Task: estimate the DFT-PBEsol result for Sr2SiO4 [Fddd].
Answer: static dielectric constant 8.8

Task: estimate the DFT-r2SCAN result for CaPdF6 [Fm-3m] (on the lattice of SrPdF6).
Answer: calculated smallest direct gap 2.381 eV

Q: What does DFT-r2SCAN give for MoNbPd4 [Pmmm]?
A: The volume is 15.2 Å³/atom.

Q: What does DFT-PBEsol give for SrCdBiF [P4/nmm] (+2% uniaxial strain along [110])?
A: The energy relative to the unstrained cell is 1.209 meV/atom and the uniaxial stress, positive in tension is 0.800 GPa.

Q: What does RPA@r2SCAN give for GaAlNP [P3m1]?
A: The formation energy is -0.63 eV/atom.

Q: What does r2SCAN+D3(BJ) give for K2Li2SeTe [P4mm] (+2.4% uniaxial strain along [110])?
A: The volume is 26.7 Å³/atom.

Task: estimate the rVV10 result for V2S [P4/nmm].
Answer: density of states within about 0.4 eV of the Fermi level 0.805 states/eV per atom

Q: What does DFT-r2SCAN give for TaNb2TiC4 [P3m1] (remark: doubtful)?
A: The density of states within about 0.2 eV of the Fermi level is 0.444 states/eV per atom.

Q: What does MACE-MPA-0 (machine-learned potential) give for NiAs-type BeTe [P63/mmc]?
A: The formation energy is 0.08 eV/atom.

Q: What does r2SCAN+rVV10 give for Sc2RuNi [P4/mmm] (at 10 GPa) (remark: doubtful)?
A: The mean Fermi velocity is 4.281 10⁵ m/s.

Task: estimate the SCAN result for ordered In0.5Ga0.5I3 [C2].
Answer: hole mass (harmonic mean over directions) 1.091 m_e

Q: What does r2SCAN+D3(BJ) give for TiPt2S3Se3 [P3m1] (-4.5% biaxial strain in the (0001) plane) (remark: without LO-TO splitting)?
A: The highest zone-center phonon is 383 cm-1.